Computed values

Formula	Symmetry	Functional	Result
Ag1 Bi1 Lu2 Te2	P-3m1, No. 164	r²SCAN+rVV10	density 8.99 g/cm³; energy above competing phases 138 meV/atom; cohesive energy 4.25 eV/atom
AcPtSn	P-62m	r2SCAN meta-GGA	volume 25.8 Å³ per atom